Calculations on an O atom (bonded to 2 Ga and 1 Zn; 2.63 Å from the defect) at interstitial H (charge +1; as a hydroxyl; nearest metals Ga at 2.3 Å, Zn at 2.5 Å, Zn at 2.6 Å, Ga at 2.6 Å and Zn at 2.8 Å) in amorphous InGaZnO4 (cooled at 270 K/ps) with r²SCAN (remark: not checked against measurements; a learned potential made the glass; includes a lasting rearrangement of the glass; without the cell's charged background, about 0.2 eV higher per unit of positive charge; with the core hole its sign may differ) yield an O 1s binding energy shift in the initial-state approximation, relative to the O mean in the pristine film of 0.14 eV and a change in the atom's initial-state O 1s binding energy on introducing the defect of 0.21 eV.